Computed values

* monoclinic Bi2RuSr (C2/m), neutral Bi vacancy (8-fold site), 32-atom supercell, elemental reference states: PET-MAD-S 1.6 (machine-learned potential) E_form 0.88 eV
* rhombohedral ordered In0.25Al0.75As (R3m), neutral In vacancy, 32-atom supercell, elemental reference states: PET-OMat-S+D3(BJ) (machine-learned potential) E_form 2.80 eV
* monoclinic ordered Si0.5Ge0.5 (Cm), neutral Si vacancy (site 4 of 5), 30-atom cell, Ge-rich growth conditions: MACE-MPA-0 (machine-learned potential) E_form 2.04 eV
* AuCdSn2 (P-3m1), neutral Au-on-Sn antisite, 36-atom cell, from the pure elements: PBEsol E_form 0.29 eV
* KI (Fm-3m), neutral I interstitial, 32-atom cell, K-rich: PBEsol E_form 4.94 eV
* TaW5Mo2 (Pm), neutral W vacancy (next to 1 Mo, 1 Ta and 6 W), 32-atom cell, from the pure elements: MACE-MPA-0 (machine-learned potential) E_form 3.73 eV
* NiMoP2 (P63/mmc), neutral Ni-on-Mo antisite, 32-atom cell, from the pure elements: PBEsol E_form 2.26 eV
* beta-TiCl3 (P63/mcm), neutral C interstitial, 24-atom cell, Ti-rich: PET-OMat-S (machine-learned potential) (remark: doubtful: it includes the strain energy of another functional's geometry) E_form 3.88 eV
* Cd4Se3Te (P3m1), neutral Te vacancy, 32-atom cell, from the pure elements: MACE-MPA-0 (machine-learned potential) E_form 2.28 eV
* monoclinic ordered PdNiGe0.5Si1.5 (Pm), neutral Si vacancy (site 3 of 3), 32-atom supercell, elemental reference states: r2SCAN E_form 0.99 eV
* orthorhombic GeSi2N4 (Imma), neutral Ge vacancy, 28-atom supercell, elemental reference states: PBEsol E_form 7.10 eV
* trigonal ordered W0.75Mo0.25S0.5Se1.5 (P3m1), neutral S-on-Se antisite defect (site 3 of 6), 36-atom supercell, elemental reference states: PBE+D3(BJ) E_form -0.62 eV